{"formula": "Zn2NbTi9", "sg": "P4/mmm, tetragonal", "case": "neutral titanium-site vacancy (VTi) (site 1 of 4), 24-atom cell", "xc": "r2SCAN", "remark": "doubtful: the average over energy may be far from the value at the Fermi level itself, and can even change the other way", "density of states within about 0.4 eV of the Fermi level [states/eV per atom]": 1.214}
{"formula": "(110) MnSc2Mg2S6 surface", "sg": "C2/m, monoclinic", "case": "10.4 Å film", "xc": "PBEsol", "electron affinity [eV]": 4.1}
{"formula": "AgBGeO4", "sg": "I-4, tetragonal", "case": "neutral boron-site vacancy (VB), 28-atom cell", "xc": "RS-DDH", "remark": "doubtful: the moment doesn't fit the electron count, so bands are partly filled on this k-mesh", "calculated widest gap near the Fermi level [eV]": 1.849, "calculated gap between filled and empty levels [eV]": 0.000, "net spin moment of the cell [μB]": 1.25, "largest spin moment on one atom [μB]": 0.160}
{"formula": "(010) In2GeTe6 surface", "sg": "C2/c, monoclinic", "case": "13.4 Å film", "xc": "SevenNet-0 (machine-learned potential)", "surface energy [J/m²]": 0.1}
{"formula": "Ga3ZnAu4Ba2", "sg": "C222, orthorhombic", "case": "aluminum-for-gallium substitution (AlGa) (4-fold site), 1 in 9", "xc": "vdW-DF-cx", "density of states within about 0.4 eV of the Fermi level [states/eV per atom]": 0.528}
{"formula": "NiPt4Co4", "sg": "I4/mmm, tetragonal", "xc": "PBEsol", "lowest optical phonon at the zone centre (negative if imaginary) [cm⁻¹]": 80.41}
{"formula": "(010) ZnCa3Sr surface", "sg": "Cm, monoclinic", "case": "8.2 Å film", "xc": "AM05", "remark": "doubtful: it includes the strain energy of another functional's geometry", "surface energy [J/m²]": 0.8}
{"formula": "MnV5Si2", "sg": "P-4m2, tetragonal", "case": "neutral vanadium-site vacancy (v_{V}) (site 2 of 2), 32-atom cell, from the pure elements", "xc": "r2SCAN", "formation energy [eV]": 3.0}
{"formula": "Cu2Ni3Ir", "sg": "P-3m1, trigonal", "xc": "MACE-MPA-0 (machine-learned potential)", "formation energy [eV per atom]": 0.0}
{"formula": "Ti4Rh5Al", "sg": "P4/mmm", "case": "(110) surface, 8.2 Å film", "xc": "PBEsol", "surface energy [J/m²]": 2.2}
{"formula": "BiScBa2O6", "sg": "Fm-3m, cubic", "case": "neutral oxygen-site vacancy (VO), 30-atom cell", "xc": "r2SCAN", "calculated widest gap near the Fermi level [eV]": 1.836, "calculated gap between filled and empty levels [eV]": 1.836}
{"formula": "Ta2NbMo5", "sg": "I4/mmm", "case": "(100) surface, 11.2 Å film", "xc": "r2SCAN", "mean distance to the nearest neighbour [Å]": 2.715, "distance between the film's outermost nuclei [Å]": 9.016, "shortest distance between two atoms [Å]": 2.640}
{"formula": "Rb3NaRu2O8", "sg": "P-3m1", "case": "neutral Na interstitial, 28-atom cell", "xc": "PBEsol+DMFT", "largest lasting moment of a d shell in the paramagnet [μB]": 1.442, "largest instantaneous moment of a d shell [μB]": 2.056}
{"formula": "westerveldite (FeAs)", "case": "(001) facet, 8.9 Å film", "xc": "MACE-MPA-0 (machine-learned potential)", "remark": "not the ground state", "surface energy [J/m²]": 1.4}
{"formula": "MnPbNa2Br6", "sg": "R3, rhombohedral", "case": "iodine-for-bromine substitution (IBr) (site 1 of 2), 1 in 18", "xc": "HSE06", "calculated widest gap near the Fermi level [eV]": 3.781, "calculated gap between filled and empty levels [eV]": 3.781, "net spin moment of the cell [μB]": 15, "largest spin moment on one atom [μB]": 4.674}
{"formula": "In2La6NO", "sg": "Fm-3m, cubic", "case": "germanium-for-indium substitution (GeIn), 1 in 8", "xc": "r2SCAN", "remark": "doubtful", "substitution energy [eV]": 0.0}
{"formula": "Sb2S3", "case": "neutral Sb vacancy (3-fold site) in a sheet, 30-atom cell", "xc": "PBEsol", "remark": "doubtful: the cell isn't fully relaxed", "net spin moment of the cell [μB]": 0.994, "largest spin moment on one atom [μB]": 0.149}
{"formula": "(110) Ni7Pt3 surface", "sg": "Pmm2, orthorhombic", "case": "6.3 Å film", "xc": "HSE06", "remark": "doubtful: the cells may be in different spin or electronic states, so their differences needn't come from the stated change", "magnetic moment [μB per atom]": 0.8}
{"formula": "TiVO4", "sg": "P21/m", "case": "(010) surface, 9.2 Å film", "xc": "PBEsol", "work function [eV]": 4.8}
{"formula": "MgLa2GeO6", "sg": "R-3", "case": "Ca substituting for La, 1 in 8", "xc": "r2SCAN", "net spin moment of the cell [μB]": 0.956, "largest spin moment on one atom [μB]": 0.047}
{"formula": "AlCu2Ag", "sg": "Pm, monoclinic", "case": "gold-for-silver substitution (AuAg) (next to 2 Ag, 5 Al and 5 Cu), 25% Au", "xc": "WC", "density of states within about 0.4 eV of the Fermi level [states/eV per atom]": 0.266}
{"formula": "CoYSi", "sg": "P4/nmm, tetragonal", "case": "neutral yttrium-site vacancy (VY), 24-atom cell", "xc": "HSE06", "density of states within about 0.4 eV of the Fermi level [states/eV per atom]": 0.323}
{"formula": "sigma-Ni2P2O7", "sg": "P21/c", "case": "(010) surface, 9.8 Å film", "xc": "PBEsol+DMFT", "remark": "not the ground state", "calculated band gap [eV]": 6.0}
{"formula": "Sr3Li4Ge2N6", "sg": "C2/m, monoclinic", "case": "neutral germanium-site vacancy (VGe), 45-atom cell, from the pure elements", "xc": "LDA", "remark": "doubtful: it includes the strain energy of another functional's geometry", "formation energy [eV]": 7.5}
{"formula": "ZnSr3N", "sg": "R-3m, rhombohedral", "case": "nickel-for-zinc substitution (NiZn), 1 in 7", "xc": "r2SCAN", "substitution energy [eV]": 1.3}
{"formula": "Rb2K2HgP2", "sg": "R-3m", "case": "In substituting for Hg, 1 in 4", "xc": "PBEsol+D3(BJ)", "remark": "doubtful", "net spin moment of the cell [μB]": 0.212, "largest spin moment on one atom [μB]": 0.011}
{"formula": "TaNb4ZrGe4", "sg": "P4/m, tetragonal", "xc": "MS-PBEl", "remark": "doubtful: the average over energy may be far from the value at the Fermi level itself, and can even change the other way", "density of states within about 0.4 eV of the Fermi level [states/eV per atom]": 0.508}
{"formula": "(010) Zn6Pd5 surface", "sg": "C2/m, monoclinic", "case": "12.8 Å film", "xc": "HISS", "remark": "doubtful: it includes the strain energy of another functional's geometry", "surface energy [J/m²]": 1.1}
{"formula": "(100) Ca2CdAsBi surface", "sg": "Cmc2_1, orthorhombic", "case": "8.9 Å film", "xc": "PBEsol", "calculated band gap [eV]": 0.1}
{"formula": "SrAl2H2", "sg": "P-3m1", "case": "(11-20) surface, 6.8 Å film", "xc": "r2SCAN", "work function [eV]": 3.7}
{"formula": "C14 Laves phase Tc2Sc", "xc": "r2SCAN", "lattice constant a [Å]": 5.217, "lattice constant c [Å]": 8.541, "density [g/cm³]": 7.944, "mean distance to the nearest neighbour [Å]": 2.714, "shortest distance between two atoms [Å]": 2.519, "expt.": "a = 5.223, c = 8.571 Å (MgZn2 type (C14))"}
{"formula": "HfZrVS6", "sg": "Cm", "case": "sheet, 1 layer", "xc": "HSE06+D3(BJ)", "ionization energy [eV]": 6.7}